First-principles data

LAK on r2SCAN geometries run on amorphous In-Ga-Zn-O (In:Ga:Zn = 3:2:1), O atom (bonded to 3 In and 1 Ga; 2.66 Å from the defect) at an O vacancy holding one H (charge +1; as H on metal; the missing O was bonded to 3 In and 1 Ga; nearest metals In at 2.1 Å, In at 2.3 Å, In at 2.3 Å, Ga at 2.4 Å and Ga at 3.7 Å) (remark: such values missed their lab check; a learned potential made the glass) finished: nuclear quadrupole coupling constant C_Q of ¹⁷O = 1.82 MHz
LAK on r2SCAN geometries run on amorphous In-Ga-Zn-O (In:Ga:Zn = 1:4:1), O atom (bonded to 2 In and 2 Ga; 2.81 Å from the defect) at an O vacancy holding one H (charge -1; as H on metal; the missing O was bonded to 1 In, 2 Ga and 1 Zn; nearest metals Zn at 2.1 Å, In at 2.2 Å, Ga at 2.2 Å, Ga at 2.8 Å and Zn at 3.1 Å) (remark: such values missed their lab check; a learned potential made the glass; it may ionize in a larger cell; metals trap two of the electrons, and in HSE06 such forms are almost never as stable as charge +1) finished: nuclear quadrupole coupling constant C_Q of ¹⁷O = -2.20 MHz